When the band of the symmetric N-H stretch of NH2 bonded to N and Ru (one mode per cell) at the reacting site after the step O-Ru(EtCp)* + N2H4 → O-Ru(NHNH2)* + EtCpH (earlier: Ru(EtCp)(dmpd) binds at O-H and loses dmpd as Hdmpd; dmpd = 2,4-dimethylpentadienyl) on α-cristobalite SiO2(101) surface with 4.9 single silanol groups per nm² (simulation cell of 1.6 nm²) is calculated with r2SCAN+rVV10 (remark: the product may have lower forms), the mean internuclear distance r of the bonds taking part in the stretch is 1.018 angstrom and the Cartesian spring constant between the bonded atoms along the internuclear axis is 39.2 eV/Å².
We ran rev-vdW-DF2 on the band of the O-H stretch of weakly hydrogen-bonded OH bonded to two Hf (one mode per cell) at the reacting site after the step O-H* + SiH3(NSi2H6) → O-SiH3* + disilazane on hydroxylated monoclinic HfO2(-111), with 2.3 terminal OH and 2.3 bridging OH per nm² (1.3 nm² cell) (remark: the product may have lower forms) and found that its mean internuclear distance r of the bonds taking part in the stretch is 0.986 angstrom.
When the band of the O-H stretch of hydrogen-bonded OH bonded to Ga and In (one mode per cell) at the reacting site before the step O-H* + HfCl4 → O-HfCl3* + HCl on a-InGaZnO4 (6.9 OH/nm²) (simulation cell of 1.2 nm²) is calculated with r2SCAN+rVV10 (remark: one small patch, and a learned potential made the glass), the mean internuclear distance r of the bonds taking part in the stretch is 0.983 angstrom, the Cartesian spring constant between the bonded atoms along the internuclear axis is 40.0 eV/Å² and the hydrogen-bonding distance r(H···O) is 1.81 angstrom.
We ran PBEsol on the band of the antisymmetric N-H stretch of NH2 bonded to Hf and Si (one mode per cell) at the reacting site after the step N-Hf(NH2)(NMe2)2* + NH3 → N-Hf(NH2)2(NMe2)* + HNMe2 (earlier: Hf(NMe2)4 binds at N-H and loses NMe2 as HNMe2, then NH3 replaces the grafted group's NMe2 with NH2, releasing HNMe2) on β-Si3N4(0001) with 6.0 NH2 and 6.0 NH per nm² (1.5 nm² cell) (remark: another conformer than in r2SCAN+rVV10; the product may have lower forms) and found that its mean internuclear distance r of the bonds taking part in the stretch is 1.026 angstrom.
We ran r2SCAN+rVV10 on the band of the Si-C stretch of CH3 bonded to Si (9 modes per cell) on fully CH3-passivated Si(111) (one group on each first-layer atom) (simulation cell of 1.2 nm²) and found that its mean internuclear distance r of the bonds taking part in the stretch is 1.906 angstrom and its Cartesian spring constant between the bonded atoms along the internuclear axis is 12.1 eV/Å².